Computed values

BaSe in Cmcm was studied in derived from G0W0 with the Wannier-Mott model (from r²SCAN), where its computed mismatch between the optical gap and 3.1 eV equals 0.03 eV.